At the r2SCAN+U level, Ta₃CrSr₄O₁₂ (Im3̄m) shows an interband ε2 (0.5 eV) of 2.7, an interband ε2 (0.75 eV) of 12, an interband ε2 (1 eV) of 5.2, an interband ε2 (1.25 eV) of 2.1, an interband ε2 (1.5 eV) of 0.94 and an interband ε2 (2 eV) of 0.22.

At the r2SCAN level, AlLaSrS₄ (P2₁/m) shows a distance to the next valence band of 0.32 eV.

According to r2SCAN+rVV10, FeN₂Se₂ (C2/m) has a mean interband ε2 from 800 to 2500 nm of 9.5.

According to HSE06, NbDySr₂O₆ (P2₁/c) (remark: 4f levels left out) has a calculated least direct gap of 4.92 eV.

According to r2SCAN+U, OsCoSrO₆ (P312) has a net magnetic moment of 0.0 μB per atom.

According to r2SCAN+rVV10, InBi (P63mc) has a states at the Fermi level per eV per atom of its element (In 5s) of 0.001, a states at the Fermi level per eV per atom of its element (In 5p) of 0.007, a states at the Fermi level per eV per atom of its element (Bi 6s) of 0.001 and a states at the Fermi level per eV per atom of its element (Bi 6p) of 0.033.

At the r2SCAN level, Zr2RuGa3 (P63/mmc) shows a permittivity at 633 nm (ε1) of 3.6 and a permittivity at 633 nm (ε2) of 22.

At the r2SCAN+rVV10 level, InNaCs₂At₆ (Fm3̄m) shows an energy above hull of 49 meV/atom, a density of 5.95 g/cm³, a formation energy with spin-orbit coupling of -0.961 eV/atom and a states at Fermi level with spin-orbit coupling of 0.03 per eV per atom.

According to r2SCAN, SnGa₄Pd₃Ca₂ (P4̄m2) has a states at Fermi level with spin-orbit coupling of 0.43 per eV per atom.

According to r2SCAN, LaCu4Ga6 (P-6m2) has a formation energy of -0.3 eV per atom.

According to r2SCAN, ZrScN (P3m1) has a permittivity at 633 nm (ε1) of 2.0 and a permittivity at 633 nm (ε2) of 14.

At the r2SCAN+SOC level, Mn4NiZnN2 (P-6m2) shows an orbital moments (spins along a, Ni) of 0.027 μB and an orbital moments (spins along c, Ni) of 0.034 μB.

According to r2SCAN, Sr2PtZn3Ge4 (P-4m2) has a mean Bader charge (Sr) of 1.39 e, a mean Bader charge (Pt) of -1.05 e, a mean Bader charge (Zn) of 0.05 e and a mean Bader charge (Ge) of -0.47 e.

At the r2SCAN level, Hf2RuPt (Cmcm) shows a volume of 18 Å³ per atom.

According to r2SCAN+SOC, PdNi₂Sc (P4/mmm) has an orbital moments (spins along c, Ni) of 0.027 μB, an orbital moments (spins along c, Pd) of 0.006 μB, an orbital moments (spins along a, Ni) of 0.026 μB and an orbital moments (spins along a, Pd) of 0.006 μB.

According to r2SCAN+U, MoNiSr₂O₆ (P2₁/c) has a quadrupole coupling size (Ni) of 0.448 MHz, a highest NQR line (Ni) of 0.232 MHz, a field gradient Vzz (Mo) of 0.63 ×10²¹ V/m², a field gradient's asymmetry (Mo) of 0.64, a quadrupole coupling size (Mo) of 0.335 MHz and a highest NQR line (Mo) of 0.094 MHz.

According to r2SCAN, PdLaGe₂ (Cmcm) has an electrons per atom (filled shells, La 5d) of 2.1, a band centre from the Fermi level (filled shells, La 5d) of -2.44 eV, an electrons per atom (filled shells, La 4f) of 0.2, a band centre from the Fermi level (filled shells, La 4f) of -1.72 eV, an electrons per atom (filled shells, Pd 4d) of 9.2 and a band centre from the Fermi level (filled shells, Pd 4d) of -3.82 eV.

According to r2SCAN, Ca2IrPd3Ga4 (P-4m2) has a shear modulus of 27.0 GPa, a Young's modulus of 74.6 GPa, a Poisson ratio of 0.38, a density of 7.79 g/cm³, a hydrostatic bulk modulus of 104 GPa and a universal anisotropy index of 0.41.

At the r2SCAN level, Pt₃Pd (I4/mmm) shows a magnetisation of 0.28 T and a spin polarisation at Fermi level of -25 %.

At the r2SCAN level, Zr₂SrF₁₀ (C2/c) shows a gap slope with pressure of 62.1 meV/GPa, a calculated gap slope with log volume of -2.58 eV, a calculated least direct gap slope with log volume of -2.62 eV and a hydrostatic bulk modulus of 41.6 GPa.

At the r2SCAN level, TiSrAsF (P4/nmm) shows a volume of 20 Å³ per atom.

According to r2SCAN, AgNi₂Mg₃ (P4/mmm) has a shear modulus of 43.1 GPa, a Young's modulus of 110 GPa, a Poisson ratio of 0.28, a density of 5.43 g/cm³, a hydrostatic bulk modulus of 84.0 GPa and a universal anisotropy index of 1.6.

According to r2SCAN, CaSr₂Ba₈ (C2/m) has a bulk modulus of 9 GPa.

According to r2SCAN+rVV10, C₄H₈CdO₆ (P2₁/c) has an energy above hull of 73 meV/atom, a cohesive energy of 4.45 eV/atom and a density of 2.42 g/cm³.